| crystal | space group | case | method | remark | result |
|---|---|---|---|---|---|
| Pb₂CdTe₃ | Immm | neutral tellurium-on-lead antisite (TePb), 30-site supercell, all Δμ = 0 relative to the elemental phases | AM05 | doubtful: it includes the strain energy of another functional's geometry | energy of formation 1.52 eV |
| BaMgBiH | P4/nmm | - | r2SCAN | - | computed lowest direct band-gap energy E_dir 1.454 eV |
| Sn4S3Se4Te | R3m | neutral S vacancy, 24-atom cell, from the pure elements | PBEsol+D3(BJ) | doubtful: it includes the strain energy of another functional's geometry | energy of formation 1.84 eV |
| La₂Pd₄Al₃Si | P4̄m2 | neutral vacancy on the palladium sublattice (VPd) (site 1 of 3), 30-site supercell, all Δμ = 0 relative to the elemental phases | r2SCAN+SOC | - | energy of formation 1.99 eV |
| Sc₆Bi₂Se₁₁S | Pm | - | PET-OMat-S (machine-learned potential) | - | E_f -1.32 eV atom⁻¹ |
| CsTiSe₂ | C2/c | - | HSE06 | - | arithmetic mean of the Voigt and Reuss shear moduli 6.55 GPa; Young's modulus E in the Hill approximation 16.88 GPa; largest atomic spin magnetic moment 0.883 μB; ν_H 0.289; longitudinal acoustic velocity (polycrystalline average) 2.396 km/s; transverse wave speed c_T in a polycrystalline solid 1.306 km/s |
| RuCoAg₂ | P3̄m1 | - | PBEsol | - | electronic DOS in a window of about ±0.4 eV centered on the Fermi energy 0.988 states/eV per atom; spin polarisation near the Fermi level -20.59 %; largest atomic spin magnetic moment 1.723 μB |
| SbVS4 | C2/m | sheet, 2 layers | PBEsol+DMFT | - | largest local d moment surviving at long times in the paramagnet 1.566 μB; maximum instantaneous local moment of a d shell 2.175 μB; QP mass enhancement 3.385 |
| AgCuCdSiTe₄ | I4̄ | gallium incorporated on the cadmium sublattice (GaCd), 1 out of 5 | r2SCAN+D4 | doubtful | ΔE_sub 0.96 eV |
| Pb2HgO2Cl2 | C2/m | (010) surface, 9.7 Å film | MS2 | - | ionization potential (IP) 5.82 eV |
| Y5Rh2Au | Fmmm | neutral Au-on-Y antisite (4-fold site), 32-atom cell | HSE12 | - | electronic DOS in a window of about ±0.4 eV centered on the Fermi energy 0.593 states/eV per atom |
| Cu₄C₄N₄SeS₃ | R3m | - | LDA | doubtful: it includes the strain energy of another functional's geometry | energy of mixing ΔE_mix (reference states: CuCNS and CuCNSe, both in space group R3m) 1.524 meV atom⁻¹ |
| Y₂ScAlO₆ | P2₁/c | - | PBEsol | - | hole effective mass (harmonic mean over directions) 1.038 m_e; arithmetic mean of the Voigt and Reuss shear moduli 100.4 GPa; Young's modulus E in the Hill approximation 256.4 GPa; ν_H 0.277; longitudinal acoustic velocity (polycrystalline average) 7.931 km/s |
| MgCdZn₂O₄ | Pmm2 | neutral vacancy on the zinc sublattice (VZn), 32-atom simulation cell | HSE06 | - | computed widest DOS gap near the Fermi level E_F 1.789 eV; computed HOMO-LUMO energy gap ΔE_HL 0.270 eV; total spin moment m_s of the cell 2 μB; largest atomic spin magnetic moment 0.549 μB |
| Li2ReBr6 | P-31m | sheet, 2 layers | r2SCAN | not the ground state | ionization potential (IP) 6.69 eV |
| Hg₂ZnO₃ | Cmc2₁ | neutral vacancy on the zinc sublattice (VZn), 36-site supercell, all Δμ = 0 relative to the elemental phases | r2SCAN+D3(BJ) | doubtful: it includes the strain energy of another functional's geometry | energy of formation 6.23 eV |